[r²SCAN on r²SCAN+rVV10 geometries] hydroxyl-covered hexagonal La₂O₃(0001) bearing 10.0 OH groups per square nanometer, Ta atom (in Cl4Ta; bonded to 4 Cl, and to O of the surface) of the adsorbed product of the step O-H* + TaCl5 → O-TaCl4* + HCl, coverage 0.83 per nm² (remark: one of several forms of this termination; the surface is metastable, as it has a lower form; the product may have lower forms): Bader charge of Ta (ground state) = 2.55 e
[ωB97M-V//ωB97X-D3(BJ)] gas-phase ligand metathesis of allyldicarbonyl(cyclopentadienyl)molybdenum with SiH(CH₃)₃ giving dicarbonyl(cyclopentadienyl)hydridomolybdenum and Si(CH₂CHCH₂)(CH₃)₃ (remark: not checked against measurements): reaction enthalpy at 298 K = 134.8 kJ/mol, Gibbs energy of reaction at 100 °C and 1 bar = 118.7 kJ/mol, Gibbs energy of reaction at 200 °C and 1 bar = 114.7 kJ/mol, Gibbs energy of reaction at 300 °C and 1 bar = 110.8 kJ/mol, Gibbs energy of reaction at 400 °C and 1 bar = 106.9 kJ/mol
[harmonic transition-state theory on r²SCAN+rVV10//rev-vdW-DF2] the reaction Ru(CO)4* → Ru(CO)3* + CO* on Al/Ru-terminated RuAl(110) (remark: the same calculation in rev-vdW-DF2 missed its lab check on barriers; a bond is so stretched that an adsorbate may be little more than its pieces; a ligand is bound by another atom than usual; the energy of spin polarization is rev-vdW-DF2's; the barrier may be far too high, as the path may not begin at the reactant's lowest pose; it probably has a faster way to split; the saddle is mainly another motion than the bond's breaking; the slab's lower magnetic state isn't used; further bonds break past the saddle): log10 of the forward rate constant in s⁻¹ (200 °C) = 5.1, log10 of the forward rate constant in s⁻¹ (300 °C) = 6.8, log10 of the forward rate constant in s⁻¹ (400 °C) = 8.0
[harmonic transition-state theory on r²SCAN+rVV10//rev-vdW-DF2] reaction Hf(CH3O)(MeCp)2N* → Hf(MeCp)2N* + CH3O* on Hf/N-terminated HfN(100) (remark: the same calculation in rev-vdW-DF2 missed its lab check on barriers; an adsorbate's ring lies on the surface, and has nearly left its metal): log10 of the backward rate constant in s⁻¹ (300 °C, per site at unit coverages) = -0.6